According to RPBE, a complex of interstitial hydrogen and a rhenium-on-molybdenum substitution in 2H-moly disulfide (2H polytype, at the measured lattice, charge 0, Cs symmetry) has a bond length r(H–S) in the defect centre of 1.411 Å.